Calculations on Fe5Hf4Y [P4/mmm, No. 123] with r²SCAN yield a power reflection coefficient at 589 nm of 49.89 %, an index of refraction at 589 nm of 3.669, an optical extinction coefficient at a wavelength of 589 nm of 2.736, an index of refraction at 193 nm of 1.601 and an optical extinction coefficient at a wavelength of 193 nm of 2.802.

With r²SCAN, we obtain for O4Ti2Zn [Cmcm, No. 63] (lattice fixed to that of ZnAl2O4) a power reflection coefficient at 589 nm of 48.75 %, an index of refraction at 589 nm of 1.423, an optical extinction coefficient at a wavelength of 589 nm of 2.288, an index of refraction at 193 nm of 2.200 and an optical extinction coefficient at a wavelength of 193 nm of 0.900.

With GGA-PBEsol, we obtain for AsHgInSe [R3m, No. 160] (+2.25% [1-100]/[11-20] shear strain) a power reflection coefficient at 589 nm of 39.32 %, an index of refraction at 589 nm of 3.401, an optical extinction coefficient at a wavelength of 589 nm of 1.747, an index of refraction at 193 nm of 1.490 and an optical extinction coefficient at a wavelength of 193 nm of 2.078.

Calculations on GePd4 [P4/nbm, No. 125] (lattice fixed to that of Au4Ge) with GGA-PBEsol yield a power reflection coefficient at 589 nm of 57.21 %, an index of refraction at 589 nm of 2.503, an optical extinction coefficient at a wavelength of 589 nm of 3.336, an index of refraction at 193 nm of 1.051 and an optical extinction coefficient at a wavelength of 193 nm of 1.561.

Calculations on CuGaMn2N [P4/mmm, No. 123] with GGA-PBEsol (remark: not the ground state) yield a power reflection coefficient at 589 nm of 45.92 %, an index of refraction at 589 nm of 3.434, an optical extinction coefficient at a wavelength of 589 nm of 2.395, an index of refraction at 193 nm of 1.367 and an optical extinction coefficient at a wavelength of 193 nm of 2.264.

Calculations on AuGeSb [F-43m] (+3% uniaxial strain along [110]) with LDA yield a power reflection coefficient at 589 nm of 65.72 %, an index of refraction at 589 nm of 2.865, an optical extinction coefficient at a wavelength of 589 nm of 4.300, an index of refraction at 193 nm of 0.793 and an optical extinction coefficient at a wavelength of 193 nm of 2.227.

Calculations on CaYSe2 [R-3m] (+1.5% biaxial strain in the (0001) plane) with GGA-PBEsol yield a power reflection coefficient at 589 nm of 7.703 %, an index of refraction at 589 nm of 1.577, an optical extinction coefficient at a wavelength of 589 nm of 0.440, an index of refraction at 193 nm of 2.080 and an optical extinction coefficient at a wavelength of 193 nm of 2.041.

Calculations on Al2MgSiZn [I4mm, No. 107] (uniaxial strain ε = +2% along [110]) with GGA-PBEsol yield a power reflection coefficient at 589 nm of 68.57 %, an index of refraction at 589 nm of 5.193, an optical extinction coefficient at a wavelength of 589 nm of 5.266 and an optical extinction coefficient at a wavelength of 193 nm of 2.116.

Calculations on CrSn2O6 [P42/mnm] (-2.4% uniaxial strain along [110]) with GGA-PBEsol yield a power reflection coefficient at 589 nm of 19.93 %, an index of refraction at 589 nm of 2.504, an optical extinction coefficient at a wavelength of 589 nm of 0.480, an index of refraction at 193 nm of 1.869 and an optical extinction coefficient at a wavelength of 193 nm of 1.282.

Calculations on Al2GaPd3Zr3 [Amm2, No. 38] (Amm2 chemical order, 33% hetero-pairs) with GGA-PBEsol yield a power reflection coefficient at 589 nm of 59.00 %, an index of refraction at 589 nm of 3.473, an optical extinction coefficient at a wavelength of 589 nm of 3.724, an index of refraction at 193 nm of 1.359 and an optical extinction coefficient at a wavelength of 193 nm of 2.040.

Calculations on BF2 [Fm-3m] with rev-vdW-DF2 yield a power reflection coefficient at 589 nm of 9.905 %, an index of refraction at 589 nm of 1.918, an optical extinction coefficient at a wavelength of 589 nm of 0.030, an index of refraction at 193 nm of 2.555 and an optical extinction coefficient at a wavelength of 193 nm of 0.767.

With r²SCAN, we obtain for As4BePb2Zn [I-42m, No. 121] a power reflection coefficient at 589 nm of 42.43 %, an index of refraction at 589 nm of 3.500, an optical extinction coefficient at a wavelength of 589 nm of 2.017, an index of refraction at 193 nm of 1.090 and an optical extinction coefficient at a wavelength of 193 nm of 2.321.

With GGA-PBEsol, we obtain for Cu2Se4Sr [I4_1/a, No. 88] a power reflection coefficient at 589 nm of 40.57 %, an index of refraction at 589 nm of 1.644, an optical extinction coefficient at a wavelength of 589 nm of 2.018, an index of refraction at 193 nm of 1.669 and an optical extinction coefficient at a wavelength of 193 nm of 1.529.

With GGA-PBEsol, we obtain for ordered PbZnSe0.5Te1.5 [P-4m2, No. 115] (P = 3 GPa) a power reflection coefficient at 589 nm of 43.65 %, an index of refraction at 589 nm of 4.008, an optical extinction coefficient at a wavelength of 589 nm of 1.836, an index of refraction at 193 nm of 1.352 and an optical extinction coefficient at a wavelength of 193 nm of 2.063.

With r²SCAN, we obtain for CCr2Ga MAX phase ((0001) biaxial strain, ε = -2%) a power reflection coefficient at 589 nm of 45.76 %, an index of refraction at 589 nm of 4.201, an optical extinction coefficient at a wavelength of 589 nm of 1.983, an index of refraction at 193 nm of 2.089 and an optical extinction coefficient at a wavelength of 193 nm of 3.425.

When TiSe2 (P-3m1) is measured, the refractive index is 5.92. With r2SCAN+D3(BJ), we obtain for 1T-TiSe2 [P-3m1] a power reflection coefficient at 589 nm of 38.00 %, an index of refraction at 589 nm of 2.042, an optical extinction coefficient at a wavelength of 589 nm of 1.980, an index of refraction at 193 nm of 1.054 and an optical extinction coefficient at a wavelength of 193 nm of 1.635.

With r²SCAN, we obtain for TiAl3-type InPd3 (+3.6% [100]/[001] shear strain) a power reflection coefficient at 589 nm of 62.66 %, an index of refraction at 589 nm of 2.405, an optical extinction coefficient at a wavelength of 589 nm of 3.764 and an optical extinction coefficient at a wavelength of 193 nm of 1.438.

Calculations on CrO12W3 [I4mm, No. 107] (lattice fixed to that of W3MoO12) with SCAN yield a power reflection coefficient at 589 nm of 29.35 %, an index of refraction at 589 nm of 2.700, an index of refraction at 193 nm of 0.969 and an optical extinction coefficient at a wavelength of 193 nm of 1.475.

With r2SCAN+rVV10, we obtain for C2Cr4GaNi [P-6m2, No. 187] a power reflection coefficient at 589 nm of 59.10 %, an index of refraction at 589 nm of 3.340, an optical extinction coefficient at a wavelength of 589 nm of 3.719, an index of refraction at 193 nm of 1.875 and an optical extinction coefficient at a wavelength of 193 nm of 2.921.

Calculations on ordered Zr0.8Ti0.2In [P4/mmm, No. 123] with AM05 yield a power reflection coefficient at 589 nm of 48.07 %, an index of refraction at 589 nm of 3.149, an optical extinction coefficient at a wavelength of 589 nm of 2.653, an index of refraction at 193 nm of 0.804 and an optical extinction coefficient at a wavelength of 193 nm of 2.661.

With r2SCAN+rVV10, we obtain for Ag2Br6W [R-3, No. 148] ((0001) biaxial strain, ε = +0.75%) a power reflection coefficient at 589 nm of 16.57 %, an index of refraction at 589 nm of 2.091, an optical extinction coefficient at a wavelength of 589 nm of 0.686, an index of refraction at 193 nm of 2.324 and an optical extinction coefficient at a wavelength of 193 nm of 0.911.

With GGA-PBEsol, we obtain for VW2 [P2_1/m, No. 11] (remark: doubtful: two programs disagree under PBEsol) a power reflection coefficient at 589 nm of 57.27 %, an index of refraction at 589 nm of 3.571, an optical extinction coefficient at a wavelength of 589 nm of 3.540 and an optical extinction coefficient at a wavelength of 193 nm of 3.141.

Calculations on ordered Sr0.5Ca0.5RuO3 [P4/mmm, No. 123] with mTASK yield a power reflection coefficient at 589 nm of 5.920 %, an index of refraction at 589 nm of 0.847, an optical extinction coefficient at a wavelength of 589 nm of 0.435, an index of refraction at 193 nm of 1.729 and an optical extinction coefficient at a wavelength of 193 nm of 0.992.

With r²SCAN, we obtain for Nb2VSi2 [P4/mbm] a power reflection coefficient at 589 nm of 52.26 %, an index of refraction at 589 nm of 3.251, an index of refraction at 193 nm of 2.153 and an optical extinction coefficient at a wavelength of 193 nm of 2.257.

Calculations on Mn3NbTi2 [P4/mmm, No. 123] (-2.25% strain along the [001] axis, no transverse cell relaxation) with MS-B86bl yield a power reflection coefficient at 589 nm of 56.48 %, an index of refraction at 589 nm of 5.128, an optical extinction coefficient at a wavelength of 589 nm of 3.095, an index of refraction at 193 nm of 0.732 and an optical extinction coefficient at a wavelength of 193 nm of 2.684.

With GGA-PBEsol, we obtain for AgAuBi8 [C222] (on the lattice of AgAuSn8) a power reflection coefficient at 589 nm of 71.01 %, an index of refraction at 589 nm of 2.942, an optical extinction coefficient at a wavelength of 589 nm of 5.006, an index of refraction at 193 nm of 0.743 and an optical extinction coefficient at a wavelength of 193 nm of 2.271.

With GGA-PBEsol, we obtain for CuLa2Ni4Si3 [P-4m2, No. 115] (-1.5% biaxial strain in (110), no Poisson relaxation) a power reflection coefficient at 589 nm of 53.72 %, an index of refraction at 589 nm of 2.559, an optical extinction coefficient at a wavelength of 589 nm of 3.074, an index of refraction at 193 nm of 1.600 and an optical extinction coefficient at a wavelength of 193 nm of 1.994.

With GGA-PBEsol, we obtain for TiNi3SiGe [P-6m2] a power reflection coefficient at 589 nm of 45.83 %, an index of refraction at 589 nm of 3.544, an optical extinction coefficient at a wavelength of 589 nm of 2.350, an index of refraction at 193 nm of 1.701 and an optical extinction coefficient at a wavelength of 193 nm of 2.389.

With GGA-PBEsol, we obtain for Ca2HgSn [Fm-3m] a power reflection coefficient at 589 nm of 58.71 %, an index of refraction at 589 nm of 2.143, an optical extinction coefficient at a wavelength of 589 nm of 3.299, an index of refraction at 193 nm of 0.702 and an optical extinction coefficient at a wavelength of 193 nm of 1.310.

With WC, we obtain for tetragonal BCr2 (uniaxial strain ε = +2% along [001]) a power reflection coefficient at 589 nm of 55.58 %, an index of refraction at 589 nm of 3.557, an optical extinction coefficient at a wavelength of 589 nm of 3.357, an index of refraction at 193 nm of 1.355 and an optical extinction coefficient at a wavelength of 193 nm of 2.215.

With GGA-PBEsol, we obtain for CoCu5In4 [P3m1, No. 156] a power reflection coefficient at 589 nm of 77.03 %, an index of refraction at 589 nm of 1.663, an optical extinction coefficient at a wavelength of 589 nm of 4.676, an index of refraction at 193 nm of 0.577 and an optical extinction coefficient at a wavelength of 193 nm of 1.844.

Calculations on RuTi3 [Pm-3n, No. 223] with r²SCAN yield a power reflection coefficient at 589 nm of 67.78 %, an index of refraction at 589 nm of 3.119, an optical extinction coefficient at a wavelength of 589 nm of 4.664, an index of refraction at 193 nm of 0.970 and an optical extinction coefficient at a wavelength of 193 nm of 2.612.